Computed values

Within r²SCAN+D3(BJ), monoclinic RhBa4AsBrCl (space group P2/m) (remark: without LO-TO splitting) is found to have a highest phonon wavenumber at q = 0 (without LO–TO splitting) of 156 cm⁻¹. rhombohedral SnSi6C7 (space group R3m) was studied in PET-OMAD-S (machine-learned potential), where its bulk modulus B equals 197 GPa. monoclinic Zn5CdSSe5 (space group Pm) was studied in MACE-MPA-0+D3(BJ) (machine-learned potential) (remark: without LO-TO splitting), where its highest phonon wavenumber at q = 0 (without LO–TO splitting) equals 297 cm⁻¹. Within DFT-PBEsol, rhombohedral BiScS3 (space group R3c) (+0.8% uniaxial strain along [1-100]) is found to have an elastic strain energy of 0.284 meV atom⁻¹ and a uniaxial normal stress (compression negative) of 0.491 GPa. Within PET-OMat-S (machine-learned potential), tetragonal W2V3 (space group I4/mmm) is found to have a G_Hill of 46.96 GPa, a Young's modulus E in the Hill approximation of 131.5 GPa, a C11 of 317.4 GPa, a C12 of 165.5 GPa, a C13 of 170.2 GPa and a C33 of 321.4 GPa. Cd4ZnSe5 (space group R-3m) was studied in MACE-MPA-0 (machine-learned potential) (remark: without LO-TO splitting), where its highest phonon wavenumber at q = 0 (without LO–TO splitting) equals 153 cm⁻¹. Within DFT-HSE06, orthorhombic Al2BP3 (space group Imm2) is found to have a formation energy per atom of -0.5 eV per atom. cubic InPdRuCd (space group F-43m) was studied in DFT-PBEsol, where its DOS within ~0.2 eV of EF equals 0.446 states/eV per atom, its average vF equals 4.967 10⁵ m/s, its G_Hill equals 63.07 GPa, its Young's modulus E in the Hill approximation equals 167.3 GPa, its C11 equals 206.6 GPa and its C12 equals 137.6 GPa. hexagonal Zn2Hf (space group P6/mmm) was studied in TM, where its DOS within ~0.2 eV of EF equals 0.622 states/eV per atom and its average vF equals 4.638 10⁵ m/s. TiTaVRh (space group F-43m) was studied in DFT-PBEsol, where its bulk modulus B equals 210 GPa. Within DFT-HSE06, Mg3ZnO4 (space group R-3m) (-0.8% uniaxial strain along [1-100]) is found to have a calculated VBM–CBM gap of 5.2 eV. orthorhombic dipotassium ditelluride (space group Pbam) (-0.8% biaxial strain in the (001) plane) was studied in DFT-r2SCAN, where its elastic strain energy equals 0.497 meV atom⁻¹ and its mean in-plane stress (negative in compression) equals -0.279 GPa. CsTcF6 (space group Fm-3m) was studied in rVV10, where its DOS within ~0.2 eV of EF equals 2.082 states/eV per atom. rhombohedral Rb3TeO3F3 (space group R3) was studied in DFT-PBEsol, where its formation energy per atom equals -2.0 eV per atom. orthorhombic Cu3BaO4 (space group Cmmm) (+3% biaxial strain in the (010) plane, other dimensions held) was studied in DFT-r2SCAN, where its calculated VBM–CBM gap equals 0.5 eV. Within DFT-HSE06, orthorhombic SnNa2GeTe4 (space group Fmm2) is found to have an effective mass of electrons of 0.26 m₀. Within DFT-r2SCAN, tetragonal PdPt2Rh (space group P4/mmm) is found to have a DOS within ~0.2 eV of EF of 1.880 states/eV per atom and an average vF of 2.846 10⁵ m/s. Within HISS, Cd8Se5Te3 (space group P3m1) is found to have a calculated VBM–CBM gap of 1.2 eV. rhombohedral Mo3NbS8 (space group R3m) was studied in rev-vdW-DF2 (remark: doubtful: it includes the strain energy of another functional's geometry), where its formation energy per atom equals -1.1 eV per atom. base-centered orthorhombic (BCO) TiNi (-1.5% biaxial strain in the (001) plane) was studied in DFT (LDA), where its DOS within ~0.2 eV of EF equals 0.753 states/eV per atom and its average vF equals 2.064 10⁵ m/s. cubic Rh2MnSb (space group Fm-3m) (on the lattice of MnCo2Sb) was studied in TM, where its DOS within ~0.2 eV of EF equals 0.858 states/eV per atom, its average vF equals 3.169 10⁵ m/s, its spin polarization P close to the Fermi level equals -45.39 % and its largest local magnetic moment (spin contribution) equals 3.625 Bohr magnetons. Within r²SCAN+D3(BJ), orthorhombic TaK3S2Se2 (space group Fmm2) (on the lattice of Rb3TaS2Se2) is found to have a calculated Eg (direct) of 2.654 eV. Hf2WAu (space group P4/mmm) was studied in DFT-HSE06, where its DOS within ~0.2 eV of EF equals 0.648 states/eV per atom, its average vF equals 4.748 10⁵ m/s, its G_Hill equals 54.11 GPa, its Young's modulus E in the Hill approximation equals 145.8 GPa, its C11 equals 239.0 GPa and its C12 equals 142.1 GPa. triclinic PdSe6Br2 (space group P-1) was studied in rVV10, where its lowest optical phonon frequency at Γ (imaginary shown as negative) equals 47.45 cm⁻¹.